Simulation summary

Crystal	Space group	Theory	Result
LaAg2Al2	I4/mmm	SevenNet-l3i5 (machine-learned potential)	bulk modulus 71 GPa
digallium tetrabromide (GaBr2)	C2/m, No. 12	HSE06+D3	calculated band gap 3.52 eV
RuCu2Ag	F-43m	GGA-PBEsol	lowest optical phonon at the zone centre (negative if imaginary) 150.3 cm⁻¹
Cs2GeF2Cl4	I4/mmm, No. 139	GGA-PBEsol	static dielectric constant 6.7